Computed values

6H-SiC [P63mc], started as P63mc
functional: LAK
remark: doubtful: it includes the strain energy of another functional's geometry
energy relative to the R3m phase: -0.16 meV atom⁻¹